Calculated properties

## NpIrSn [Amm2], 193Ir Mössbauer spectrum
r2SCAN results
average isomer shift relative to Ir metal: 0.94 mm/s

## tetragonal Sr2Ag [I4/mcm]
r2SCAN results
interband part of Im ε(ω) at a photon energy of 0.5 eV: 53
interband part of Im ε(ω) at a photon energy of 0.75 eV: 43
interband part of Im ε(ω) at a photon energy of 1 eV: 28
interband part of Im ε(ω) at a photon energy of 1.25 eV: 18
interband part of Im ε(ω) at a photon energy of 1.5 eV: 11
interband part of Im ε(ω) at a photon energy of 2 eV: 5.4